Simulation summary

r²SCAN run on Ti4ZnC2Bi in P-6m2 finished: calculated electronic band gap = 0.00 eV